With HISS+SOC, we obtain for LiBiH6 (P312) a wavenumber of the lowest-lying optical phonon at the Brillouin zone centre (negative if imaginary) of 220.1 cm-1. Calculations on titanium carbide (#187) with r²SCAN yield a wavenumber of the lowest-lying optical phonon at the Brillouin zone centre (negative if imaginary) of 30.77 cm-1. With LDA, we obtain for Zn$_3$CdS$_2$Te$_2$ (#6) a wavenumber of the lowest-lying optical phonon at the Brillouin zone centre (negative if imaginary) of 37.89 cm-1. Calculations on Pb$_5$Sn$_3$O$_{12}$ (#1) ((001) plane strained biaxially by +1%, remaining dimensions unchanged) with r²SCAN yield a wavenumber of the lowest-lying optical phonon at the Brillouin zone centre (negative if imaginary) of 42.64 cm-1. With r²SCAN, we obtain for tungsten(VI) oxide (#60) a wavenumber of the lowest-lying optical phonon at the Brillouin zone centre (negative if imaginary) of -32.64 cm-1. With PET-OMat-S (machine-learned potential), we obtain for CdLiSb (#186) a wavenumber of the lowest-lying optical phonon at the Brillouin zone centre (negative if imaginary) of 37.00 cm-1. Calculations on Zn$_3$HgSeTe$_3$ (#25) (under +1.12% shear between [100] and [010]) with r²SCAN yield a wavenumber of the lowest-lying optical phonon at the Brillouin zone centre (negative if imaginary) of 27.16 cm-1. Calculations on Zn$_2$Cd$_2$S$_3$Se (#35) (under uniaxial strain of +3.6% in the [010] direction) with r²SCAN yield a wavenumber of the lowest-lying optical phonon at the Brillouin zone centre (negative if imaginary) of 53.85 cm-1, an average high-frequency dielectric constant of 5.771 and a polarization-averaged long-wavelength refractive index of 2.402. With GGA-PBEsol, we obtain for ScYRb$_2$S$_4$ (#164) a wavenumber of the lowest-lying optical phonon at the Brillouin zone centre (negative if imaginary) of 53.46 cm-1, a mean κ$_{lat}$ (T = 300 K) of 3.587 W m⁻¹ K⁻¹, a basal-plane (⊥ c) lattice thermal conductivity at T = 300 K of 4.263 W m⁻¹ K⁻¹, a lattice thermal conductivity κ$_L$ along c at 300 K of 2.235 W m⁻¹ K⁻¹ and a direction-averaged lattice contribution to the thermal conductivity at 300 K with every element isotopically pure of 3.613 W m⁻¹ K⁻¹. With GGA-PBEsol, we obtain for CuLaS$_2$ (#166) a wavenumber of the lowest-lying optical phonon at the Brillouin zone centre (negative if imaginary) of 63.74 cm-1. Calculations on HgO2 (Pa-3) (at 5 GPa) with HSE yield a wavenumber of the lowest-lying optical phonon at the Brillouin zone centre (negative if imaginary) of 45.49 cm-1. Calculations on GaPtSrBa (#160) (under 2 GPa) with PET-MAD-S 1.6 (machine-learned potential) yield a wavenumber of the lowest-lying optical phonon at the Brillouin zone centre (negative if imaginary) of 60.37 cm-1. Calculations on CdLi$_2$I$_4$ (#111) (under biaxial strain of +1.2% in the (001) plane) with r²SCAN yield a wavenumber of the lowest-lying optical phonon at the Brillouin zone centre (negative if imaginary) of 39.99 cm-1, an average high-frequency dielectric constant of 3.434, a polarization-averaged long-wavelength refractive index of 1.853 and an extraordinary minus ordinary refractive index of 0.001. With GGA-PBEsol, we obtain for Fr2KInH2F4 (I4/mmm) (on the lattice of Fr2KBiH2F4) a wavenumber of the lowest-lying optical phonon at the Brillouin zone centre (negative if imaginary) of -29.45 cm-1, an average high-frequency dielectric constant of 2.563, a polarization-averaged long-wavelength refractive index of 1.601 and an extraordinary minus ordinary refractive index of 0.028. With vdW-DF2, we obtain for Al$_2$In$_3$AsSb$_4$ (#160) a wavenumber of the lowest-lying optical phonon at the Brillouin zone centre (negative if imaginary) of 25.05 cm-1. With GGA-PBEsol, we obtain for TlPbCsCl$_6$ (#149) ((11$\bar{2}$0) plane strained biaxially by +2%, remaining dimensions unchanged) a wavenumber of the lowest-lying optical phonon at the Brillouin zone centre (negative if imaginary) of 12.24 cm-1, an average high-frequency dielectric constant of 2.993 and a polarization-averaged long-wavelength refractive index of 1.730. Calculations on Sr$_2$Ca$_2$Cd$_2$P$_2$BiSb (#8) with HSE yield a wavenumber of the lowest-lying optical phonon at the Brillouin zone centre (negative if imaginary) of 42.63 cm-1. Calculations on SnZn$_2$Mg$_2$SiO$_8$ (#12) with SevenNet-l3i5 (machine-learned potential) yield a wavenumber of the lowest-lying optical phonon at the Brillouin zone centre (negative if imaginary) of 131.9 cm-1. With HSE, we obtain for SnOs$_2$Ti (#225) (in the unit cell of TiOs$_2$Ge) a wavenumber of the lowest-lying optical phonon at the Brillouin zone centre (negative if imaginary) of 221.5 cm-1. Calculations on Y$_6$Ge$_3$Se$_2$S (#12) (under biaxial strain of +0.75% in the (001) plane) with r²SCAN yield a wavenumber of the lowest-lying optical phonon at the Brillouin zone centre (negative if imaginary) of 105.6 cm-1. Calculations on wurtzite gallium arsenide (#186) (under biaxial strain of -3% in the (11$\bar{2}$0) plane) with GGA-PBEsol yield a wavenumber of the lowest-lying optical phonon at the Brillouin zone centre (negative if imaginary) of 43.53 cm-1. Calculations on PdTiB (#164) with MACE-MPA-0 (machine-learned potential) yield a wavenumber of the lowest-lying optical phonon at the Brillouin zone centre (negative if imaginary) of 50.54 cm-1. With GGA-PBEsol, we obtain for Nb$_3$Ta$_3$As$_3$Sb$_2$P (#5) ((001) plane strained biaxially by -2.25%, remaining dimensions unchanged) a wavenumber of the lowest-lying optical phonon at the Brillouin zone centre (negative if imaginary) of 85.22 cm-1. Calculations on HfPt2Se5Te (Cm) with r2SCAN+rVV10 yield a wavenumber of the lowest-lying optical phonon at the Brillouin zone centre (negative if imaginary) of 43.88 cm-1.